Calculated properties

## B11 TiAg in P4/nmm, (100) surface, 8.6 Å film
GGA-PBEsol results
⟨d<sub>NN</sub>⟩: 2.732 angstrom
z<sub>max</sub> − z<sub>min</sub> of the slab's atomic positions: 7.204 angstrom
shortest nearest-neighbor distance: 2.640 angstrom

## In3NPAs in P3m1, (11-20) surface, 7.9 Å film
r2SCAN meta-GGA results
⟨d<sub>NN</sub>⟩: 2.342 angstrom
z<sub>max</sub> − z<sub>min</sub> of the slab's atomic positions: 7.071 angstrom
shortest nearest-neighbor distance: 2.080 angstrom

## caesium oxide(11-20) surface in R-3m, d<sub>slab</sub> = 6.4 Å
GGA-PBE results
⟨d<sub>NN</sub>⟩: 2.663 angstrom
z<sub>max</sub> − z<sub>min</sub> of the slab's atomic positions: 4.490 angstrom
shortest nearest-neighbor distance: 2.572 angstrom

## ordered Zr<sub>0.5</sub>Ti<sub>0.5</sub>O<sub>2</sub>(100) surface in I-4m2, d<sub>slab</sub> = 5.8 Å
GGA-PBEsol results
⟨d<sub>NN</sub>⟩: 1.890 angstrom
z<sub>max</sub> − z<sub>min</sub> of the slab's atomic positions: 4.841 angstrom
shortest nearest-neighbor distance: 1.743 angstrom

## tetragonal rutile vanadium dioxide(100) surface, d<sub>slab</sub> = 11.3 Å
GGA-PBEsol results
⟨d<sub>NN</sub>⟩: 1.843 angstrom
z<sub>max</sub> − z<sub>min</sub> of the slab's atomic positions: 11.04 angstrom
shortest nearest-neighbor distance: 1.744 angstrom

## zirconium nickel phosphide Zr<sub>2</sub>NiP in P2<sub>1</sub>/m, (010) face, d<sub>slab</sub> = 7.3 Å
GGA-PBE results
⟨d<sub>NN</sub>⟩: 2.456 angstrom
z<sub>max</sub> − z<sub>min</sub> of the slab's atomic positions: 5.607 angstrom
shortest nearest-neighbor distance: 2.300 angstrom

## Ta2Nb3N5 in Amm2, (010) surface, 7.4 Å film
GGA-PBE results
⟨d<sub>NN</sub>⟩: 2.144 angstrom
z<sub>max</sub> − z<sub>min</sub> of the slab's atomic positions: 5.716 angstrom
shortest nearest-neighbor distance: 2.050 angstrom

## Heusler NbRu<sub>2</sub>Al(110) surface, d<sub>slab</sub> = 4.4 Å
GGA-PBE results
⟨d<sub>NN</sub>⟩: 2.533 angstrom
z<sub>max</sub> − z<sub>min</sub> of the slab's atomic positions: 2.305 angstrom
shortest nearest-neighbor distance: 2.494 angstrom

## HgCdSTe in R3m, (11-20) surface, 6.7 Å film
r2SCAN meta-GGA results
⟨d<sub>NN</sub>⟩: 2.590 angstrom
z<sub>max</sub> − z<sub>min</sub> of the slab's atomic positions: 5.125 angstrom
shortest nearest-neighbor distance: 2.482 angstrom

## zinc silicon nitride(11-20) surface in R3m, d<sub>slab</sub> = 4.5 Å
DFT-LDA results
⟨d<sub>NN</sub>⟩: 1.731 angstrom
z<sub>max</sub> − z<sub>min</sub> of the slab's atomic positions: 3.532 angstrom
shortest nearest-neighbor distance: 1.632 angstrom

## GeSc<sub>2</sub>SeTe<sub>3</sub>(100) surface in Imm2, d<sub>slab</sub> = 14.3 Å
GGA-PBEsol results
⟨d<sub>NN</sub>⟩: 2.699 angstrom
z<sub>max</sub> − z<sub>min</sub> of the slab's atomic positions: 12.12 angstrom
shortest nearest-neighbor distance: 2.531 angstrom

## PdNiSi2 in Pmn21, (100) surface, 8.5 Å film
GGA-PBE results
⟨d<sub>NN</sub>⟩: 2.316 angstrom
z<sub>max</sub> − z<sub>min</sub> of the slab's atomic positions: 6.721 angstrom
shortest nearest-neighbor distance: 2.231 angstrom